Calculated properties

We ran HSE06 on r²SCAN geometries on an O atom (bonded to 3 In and 1 Zn; 3.98 Å from the defect) at interstitial H (charge +1; as a hydroxyl; nearest metals In at 2.6 Å, In at 2.7 Å, Ga at 3.0 Å, Ga at 3.0 Å and Zn at 3.4 Å) in InGaZnO4 in the amorphous phase (remark: such values missed their lab check; a learned potential made the glass) and found that its ¹⁷O quadrupole coupling C_Q (eQV_zz/h) is -2.35 MHz.